{"compound": "polar o-ZrO₂ with 6.25% of the cations replaced by Ge", "system": "(001) thin film, +2% epitaxial strain, one Zr₃₀Ge₂O₆₄ SQS supercell, lowest unconstrained path found for ferroelectric switching of 32 f.u.", "method": "HSE06 on r²SCAN+rVV10 geometries", "calculated band gap (at the transition state) [eV]": 5.5}
{"compound": "the gas-phase dissociative electron attachment e⁻ + AlH(PH3) → Al(PH3) + H⁻", "method": "r²SCAN-D4//ωB97X-D3(BJ)", "remark": "not checked against measurements", "thermochemical threshold energy at 0 K [eV]": 2.13}
{"compound": "amorphous-phase InGaZnO₄", "system": "O atom (bonded to 2 In, 1 Ga and 1 Zn; to 1 In, 1 Ga and 1 Zn without the defect; 2.21 Å from the defect) at an O vacancy (charge +2; the missing O was bonded to 1 In, 2 Ga and 1 Zn; nearest metals Ga at 2.2 Å, Ga at 2.2 Å, In at 2.3 Å, Zn at 2.7 Å and In at 3.3 Å)", "method": "HSE06 on r²SCAN geometries", "remark": "such values missed their lab check; a learned potential made the glass", "quadrupole coupling C_Q of ¹⁷O [MHz]": -2.95}
{"compound": "gaseous SiCl", "method": "PBE0-D3(BJ)", "dipole moment [D]": 0.78, "HOMO energy [eV]": -5.21, "calculated HOMO-LUMO gap [eV]": 2.14, "zero-point energy [kJ/mol]": 3.2, "standard entropy at 298 K [J/(mol K)]": 238, "harmonic wavenumber of the strongest infrared band [cm-1]": 528}
{"compound": "gaseous c-C4F8O", "system": "name: octafluorotetrahydrofuran", "method": "binary-encounter-Bethe (BEB) theory on Hartree-Fock orbitals with an ωB97M-V threshold", "remark": "its ionization threshold is unsure", "peak total electron-impact ionization cross section [Å²]": 13.1}
{"compound": "MoF₂* + H* -> MoF* + HF* step on the Si-terminated tetragonal MoSi₂(112) slab", "method": "harmonic transition-state theory on optB88-vdW//rev-vdW-DF2", "remark": "the same calculation in rev-vdW-DF2 missed its lab check on barriers; the surface itself rearranges", "log10 of the forward rate constant in s⁻¹ (200 °C, per site at unit coverages)": 6.0, "log10 of the forward rate constant in s⁻¹ (300 °C, per site at unit coverages)": 7.3, "log10 of the forward rate constant in s⁻¹ (400 °C, per site at unit coverages)": 8.2, "log10 of the backward rate constant in s⁻¹ (300 °C, per site at unit coverages)": 6.1}
{"compound": "first transition state in the aqueous cleavage of the Si-Si bond of Si(OH)-Si across the dimer of a nine-atom cage cut from Si(100) and capped with H (a cluster model of silicon) by water", "system": "3 further explicit waters, in pure water, direct path with no adduct; at this point: Si-O forms, Si-Si breaks and H transfer", "method": "ωB97M-V/SMD//B3LYP-D4", "Si-Si Wiberg bond order (bond to the leaving group)": 0.55, "intrinsic atomic orbital charge on the central Si [e]": 0.84, "intrinsic atomic orbital charge on the leaving Si [e]": -0.25, "Si-O Wiberg bond order (forming bond)": 0.44}
{"compound": "Sn_In with added H near the a-Al₂O₃/a-In₃GaZn₂O₈ interface", "system": "0.0 Å deep in a-Al₂O₃, measured from interface 1", "method": "DFT-HSE06", "remark": "one site in one model; one charge is only metastable; this method missed its lab check", "transition level above valence band of amorphous In3GaZn2O8 (+2/+1) [eV]": 3.50}
{"compound": "electron-impact fragmentation of CFBr₃ gas into the cation CFBr₂⁺ and the atomic anion Br⁻", "method": "CCSD(T)//ωB97X-D3(BJ)", "remark": "not checked against measurements", "thermochemical threshold energy at 0 K [eV]": 7.25}
{"compound": "free pair of neutral neon and hafnium atoms", "system": "lowest state found, classical two-body scattering using the repulsive portion of V(R), COM collision energy", "method": "scalar-relativistic r²SCAN", "remark": "not checked against measurements", "momentum-transfer cross section (at 100 eV) [Å²]": 3.25, "momentum-transfer cross section (at 300 eV) [Å²]": 1.93, "momentum-transfer cross section (at 1000 eV) [Å²]": 1.01, "momentum-transfer cross section (at 3000 eV) [Å²]": 0.504}
{"compound": "N3≡Ga• dangling bond near the SiO₂/GaN polar-face interfaces", "system": "0.7 Å into the GaN from interface 1, the Ga face, (0001), of GaN against SiO2, total charge 0, reaction: Ga-H + HF → Ga-F + H2", "method": "DFT-r2SCAN", "remark": "one path at one site in one model; the H2 is bound to the site; an end point may not be fully relaxed; more than one step, with one saddle converged; the path dips below its end; not checked against measurements", "reverse barrier [eV]": 0.95}
{"compound": "reaction Rh(C2H4)2(acac)* + O* → Rh(CH3C(O)CHC(CH2)O)(C2H4)2* + OH* on Rh(211)", "system": "acac: acetylacetonate", "method": "harmonic transition-state theory on r²SCAN+rVV10//rev-vdW-DF2", "remark": "the same calculation in rev-vdW-DF2 missed its lab check on barriers; the slab's lower magnetic state isn't used", "log10 of the forward rate constant in s⁻¹ (200 °C, per site at unit coverages)": 3.8, "log10 of the forward rate constant in s⁻¹ (300 °C, per site at unit coverages)": 5.3, "log10 of the forward rate constant in s⁻¹ (400 °C, per site at unit coverages)": 6.3, "log10 of the backward rate constant in s⁻¹ (300 °C, per site at unit coverages)": -10.2}
{"compound": "N₂O on the bare TiN(100) surface", "system": "coverage 0.86 per nm², reacted: split into N2 (on Ti) and O (on Ti), 1 N-O bond opened", "method": "r²SCAN+rVV10", "remark": "this method missed its lab check; other products may be lower", "reactive adsorption energy from the gas (negative if exothermic) [eV]": -4.28}
{"compound": "zincblende Zn₀.₆₇Mg₀.₃₃O with 2.08% Ti and 2.08% charge-compensating vacancies on the cation sublattice", "system": "zero pressure, one Zn₃₀Mg₁₆TiO₄₈ SQS", "method": "r²SCAN+rVV10", "volume per cation site [Å³]": 23.50}
{"compound": "In-Ga-Zn oxide (amorphous, 5:1:6 metal atomic ratio)", "system": "O atom (bonded to 2 In and 2 Zn at 1.99 to 2.20 Å), quenched, defect-free, sample ID 1", "method": "r²SCAN with semicore states", "remark": "such values missed their lab check; a learned potential made the glass; the sign means little, as η is near 1", "quadrupole coupling C_Q of ¹⁷O [MHz]": 2.31}
{"compound": "non-crystalline SiO₂ carrying 4.1 OH per nm² of surface", "system": "Si atom (in SiH2; bonded to 2 H, and to 2 O of the surface) of the adsorbed product of the step O-H* + O-SiH2I* → (O)2SiH2* + HI (earlier: SiH2I2 binds at O-H and loses I as HI), coverage 0.69 × 10¹⁴ cm⁻²", "method": "r²SCAN on r²SCAN+rVV10 geometries", "remark": "one small patch, and a learned potential made the glass; the surface is metastable, as it has a lower form; the product may have lower forms", "Bader charge of Si (ground state) [e]": 2.96, "Bader charge of Si (with the core hole, counting its charge) [e]": 2.61, "adsorbate's gain of Bader electrons with the core hole (which overstates the charge transfer)": 0.42}
{"compound": "SiH2(NEt2)2 adsorbed on bare MgO(100)", "system": "coverage 0.57 per nm², intact", "method": "RPBE-D3//r²SCAN+rVV10", "remark": "not checked against measurements", "adsorption energy (negative if bound) [eV]": -2.04}
{"compound": "clean RuAl(110)", "system": "surface Al atom (bonded to 6 Ru and 3 Al, and to C and Co of the adsorbate; 0.1 Å below the adsorbate-free surface's top heavy atom) beside reacted Co(CO)3(NO) (split into C2CoNO3 (on Al and Ru) and CO (on Ru)), coverage 1.00 × 10¹⁴ cm⁻²", "method": "r²SCAN on r²SCAN+rVV10 geometries", "remark": "other products may be lower", "Bader charge of Al (ground state) [e]": 1.95, "Bader charge of Al (with the core hole, counting its charge) [e]": 0.54}
{"compound": "free pair of neutral copper and selenium atoms", "system": "lowest of the calculated electronic states", "method": "scalar-relativistic r²SCAN", "highest occupied orbital energy (0.25 Å apart) [eV]": -1.58, "highest occupied orbital energy (0.3 Å apart) [eV]": -1.91, "highest occupied orbital energy (0.35 Å apart) [eV]": -5.09, "highest occupied orbital energy (0.4 Å apart) [eV]": -4.07, "highest occupied orbital energy (0.45 Å apart) [eV]": -4.44, "highest occupied orbital energy (0.5 Å apart) [eV]": -3.21}
{"compound": "cyclo[CH(O)CH₂CHCHCHCH](ads) on Ru(101̄5)", "method": "rev-vdW-DF2", "net Bader charge on the adsorbate [e]": -0.81, "work function change on adsorption (one adsorbate per 1.35 nm²) [eV]": -0.58, "highest harmonic wavenumber of the adsorbate [cm-1]": 3077}
{"compound": "Cu (111), bare", "system": "reaction PhPO3H2 → C6H6O3P* + H* (by O-H scission; PhPO3H2 = phenylphosphonic acid), 0.88 nm² slab cell, gas phase at 10 Pa", "method": "transition-state theory on r²SCAN+rVV10", "remark": "this method missed its lab check on sticking probabilities", "Arrhenius activation energy of the reaction from the adsorbed state (250 °C) [eV]": 0.34, "log10 of the prefactor of the reaction from the adsorbed state in s⁻¹ (250 °C)": 13.0, "log10 of the rate constant of the reaction from the adsorbed state in s⁻¹ (250 °C)": 9.7, "log10 of the reverse rate constant in s⁻¹ (250 °C)": 3.8, "log10 of the reaction probability per collision (250 °C)": 0.0}
{"compound": "C₆H₆/Ir(211)", "method": "detailed balance with unit sticking on r²SCAN+rVV10//rev-vdW-DF2", "remark": "the same calculation in rev-vdW-DF2 missed its lab check on binding energies", "log10 of the desorption rate constant in s⁻¹ (200 °C)": -15.4, "log10 of the desorption rate constant in s⁻¹ (300 °C)": -9.7, "log10 of the desorption rate constant in s⁻¹ (400 °C)": -5.7}
{"compound": "gaseous Rh(OMe)", "system": "name: methoxorhodium", "method": "ωB97M-V without VV10//ωB97X-D3(BJ)", "remark": "not checked against measurements", "mean static electronic polarizability [Å³]": 7.76}
{"compound": "iridium silicide IrSi", "space_group": "Pnma, no. 62", "system": "oxygen hopping between interstitial positions, at the highest saddle for diffusion along [010], O next to 3 Si and 1 Ir, host Si displaced off the lattice sites", "method": "DFT-r2SCAN", "remark": "rough, from a coarse k-mesh", "relaxation volume [Å³]": 8.4}